| compound | space group | system | theory | result |
|---|---|---|---|---|
| MgSc2Fe | P4/mmm | +1% biaxial strain in the (001) plane | TM | D(E) averaged from about 0.2 eV below to about 0.2 eV above EF 0.414 states/eV per atom; elastic strain energy 1.732 meV atom⁻¹; mean biaxial stress (tension positive) 1.454 GPa |
| Be₄FePb intermetallic | F-43m, No. 216 | - | DFT-r2SCAN | D(E) averaged from about 0.2 eV below to about 0.2 eV above EF 0.167 states/eV per atom |
| SrRuSn₃ intermetallic | I4mm, No. 107 | using the SrNiSn₃ cell parameters | DFT-PBEsol | D(E) averaged from about 0.2 eV below to about 0.2 eV above EF 0.665 states/eV per atom |
| copper silicide (CuSi₂) | Fm-3m, No. 225 | - | SCAN | D(E) averaged from about 0.2 eV below to about 0.2 eV above EF 0.349 states/eV per atom; ⟨vF⟩ 11.07 10⁵ m/s |
| Ba₃Ge₂Si₂ | Immm, No. 71 | - | mBEEF | D(E) averaged from about 0.2 eV below to about 0.2 eV above EF 0.435 states/eV per atom |
| iron aluminum silicide (Fe₂Al₂Si) | P-3m1, No. 164 | - | DFT-PBEsol | D(E) averaged from about 0.2 eV below to about 0.2 eV above EF 0.803 states/eV per atom; G_VRH 80.29 GPa; Young's modulus (Voigt–Reuss–Hill average) 208.2 GPa; elastic stiffness constant C11 287.1 GPa; elastic stiffness constant C12 156.7 GPa; elastic stiffness constant C13 82.33 GPa |
| zirconium platinum germanide (ZrPtGe₂) | P4/nmm, No. 129 | - | DFT-PBEsol | D(E) averaged from about 0.2 eV below to about 0.2 eV above EF 0.484 states/eV per atom |
| CrGa₂ intermetallic | P6/mmm, No. 191 | - | OFR2 | D(E) averaged from about 0.2 eV below to about 0.2 eV above EF 0.515 states/eV per atom; ⟨vF⟩ 4.640 10⁵ m/s; spin polarisation of the electronic states near the Fermi level 24.54 %; largest local spin magnetic moment μ_spin 3.153 Bohr magnetons |